Al7Ge2P7 (R3m, rhombohedral) / r2SCAN+rVV10 / shear modulus 51 GPa / Young's modulus 127 GPa
Ba2Ru2Cu4As5 (I4/mmm) / DFT-r2SCAN / volume 20 Å³/atom
PdSbAs (P213) / r2SCAN+rVV10 / volume 20 Å³/atom
Y7Sb3Se6 (P-31m) / r2SCAN+rVV10 / density 5.22 g/cm³ / energy above competing phases 32 meV/atom / cohesive energy 5.30 eV/atom
HfV2N3 (Immm, orthorhombic), (001) slab / DFT-r2SCAN / work function 2.9 eV
RhIrSb (Pnma, orthorhombic), (111) slab / DFT-r2SCAN (remark: perhaps lowered by a distortion) / surface energy 1.3 J/m2
La3N4H3 (I4mm, tetragonal) / DFT-r2SCAN / volume 15 Å³/atom
CaYbNi4 (F-43m, cubic) / DFT-r2SCAN / volume 15 Å³/atom